Calculations on H at the O position (site 1 of 3) in SO3 (space group P21/c) (site fraction 1/24) with LDA (remark: doubtful: it includes the strain energy of another functional's geometry) yield a substitution energy of 2.72 eV.